First-principles data

| Formula | Case | Theory | Remark | Result |
|---|---|---|---|---|
| gas-phase ion-pair formation e⁻ + Hf(NMe2)2(NEtMe) → Hf(NMe2)2⁻ + NEtMe⁺ (rearranged) + e⁻ | - | B2GP-PLYP-D3(BJ)//ωB97X-D3(BJ) | not checked against measurements | thermochemical threshold at 0 K 9.00 eV |
| diamond cubic Si | Se_Si–Sb_Si pair, N↑ − N↓ equivalent to 0 μB at q = +1 and 1 μB at q = 0 | DD-r2SCAN | it has rearranged away from the named sites | mass-weighted lattice relaxation ΔQ between the +1 and 0 charge states 0.96 amu^½ Å; largest single-atom relaxation between charge states +1 and 0 0.09 Å |